According to HSE06 (partly with r2SCAN force constants) + T-matrix and Boltzmann transport, an Y<sub>Si</sub> center in 4H-SiC [P6<sub>3</sub>mc] (polytype 4H, cubic (k) Si site, charge state -1, N<sub>def</sub> = 1E20 cm^-3, direction-averaged, carrier scattering of phonons omitted) (remark: the same calculation in r2SCAN missed its lab check on dopants that give free carriers; the defect's scattering is probably a little low; from a small supercell, whose images affect the defect strongly) has a loss of lattice thermal conductivity (LTC) at 300 K of 65 % and a 300 K thermal resistivity rise due to defects of 4.0 m K/kW.